Simulation summary

W3GaAl3Ge2 (C2) by DFT-r2SCAN -> aluminum 3p occupation number per atom 2.1, DOS-weighted average of E − E_F over occupied Al 3p states -4.34 eV, germanium 4s occupation number per atom 1.2, DOS-weighted average of E − E_F over occupied Ge 4s states -9.12 eV, germanium 4p occupation number per atom 2.8, DOS-weighted average of E − E_F over occupied Ge 4p states -4.17 eV
C4H32Ca3O26P2 (P-1, no. 2) by r2SCAN + spin-orbit coupling -> energy separation of the spin-split valence bands 0.00 meV, valence-band linear Rashba/Dresselhaus spin-splitting coefficient 0.00 eV Å, conduction-band spin splitting 0.00 meV, conduction-band spin-splitting coefficient α 0.00 eV Å
Hg2SeIBr (C2/m, no. 12) by r2SCAN+rVV10 -> ΔH_f -0.36 eV/atom
NbS3 (P21/m) by r2SCAN+rVV10 -> compression modulus 57 GPa